Task: estimate the r2SCAN result for In2GaAs2Bi (space group Cm) (remark: metallic, and in good metals electrons carry most of the heat; the lattice part leaves out scattering by electrons, so may be too high).
Answer: lowest optical phonon at the zone centre (negative if imaginary) 33.78 cm⁻¹, mean lattice thermal conductivity at 300 K 6.123 W/(m K) and mean lattice thermal conductivity at 300 K with a single isotope of each element 6.134 W/(m K)

Task: estimate the r2SCAN result for Sr₂Cr₃As₂O₂ (space group I-4m2) (ε_biax = -3% in the (001) plane).
Answer: lowest optical phonon at the zone centre (negative if imaginary) 28.42 cm⁻¹